Simulation summary

We ran a mean-field microkinetic model on optB88-vdW//rev-vdW-DF2 (worse than guessing on published processes) on thermal ALD Rh on Rh(111), pulse sequence RhH(PF3)4 → 1,3-cyclohexadiene (doses: 10 Pa for 2 s then 100 Pa for 10 s, with 5 s purges, chd: 1,3-cyclohexadiene) (remark: this model missed its lab check; unlimited, CVD-like growth from an endless supply of gas, with solid C favoured) and found that its net Rh growth per cycle (100 °C) is 1.3 atoms/nm².